Compound	System	Functional	Remark	Result
thermal ALD of Ru on Ru(101̄5) using RuO₄ and CH₃OH	doses: 10 Pa for 2 s then 100 Pa for 10 s, with 5 s purges	a mean-field microkinetic model on optB88-vdW//rev-vdW-DF2 (worse than guessing on published processes)	this model missed its lab check; every site acts as a step edge in the model; no growth of Ru, with solid RuO2 favoured; that may be false, as this functional puts deposition too far uphill; the precursor alone deposits more if its residues can form a compound	net Ru gain per ALD cycle at a substrate temperature of 400 °C 0.031 atoms/nm²
thermal ALD growth of RuSi by alternating exposure of Ru/Si-terminated CsCl-type RuSi(110) to RuCl₄ and then SiH₂I₂	doses: 10 Pa for 2 s then 100 Pa for 10 s, with 5 s purges	a mean-field microkinetic model on rev-vdW-DF2 (worse than guessing on published processes)	this model missed its lab check; growth from the precursor alone may be false; some by-products' volatility is assumed; self-limited growth, off the film's composition; the amount may depend on the film's assumed reach	net Ru gain per ALD cycle at a substrate temperature of 300 °C 11 atoms/nm²; net Si gain per ALD cycle at a substrate temperature of 300 °C 16 atoms/nm²